| formula | space group | system | functional | remark | principal component of A(⁶⁷Zn) with the smallest absolute value [MHz] | principal component of A(⁶⁷Zn) with the second-largest absolute value [MHz] | ⁶⁷Zn HFC tensor eigenvalue of greatest magnitude [MHz] |
|---|---|---|---|---|---|---|---|
| zincite (ZnO) | - | Ag_Zn defect, charge +1, spin 1, about Cs symmetry, nucleus: Zn with 4 O at 1.95 to 2.03 Å, 3.24 Å from the atom with the most spin | HSE06 | the isotropic part lacks core polarization | -4.48 | -5.99 | -6.08 |
| InGaZnO4 | P2/m | vacancy of Ga, Ga and Zn ordered in rows, charge -2, spin 1/2, about Cs symmetry, nucleus: Zn with 4 O at 1.95 to 2.01 Å, 1.97 Å from the atom with the most spin, mean of 2 alike | HSE06 | this charge is never the stable one; a lower, rearranged state exists; the state is in doubt; the isotropic part lacks core polarization | -14.7 | -17.4 | -21.3 |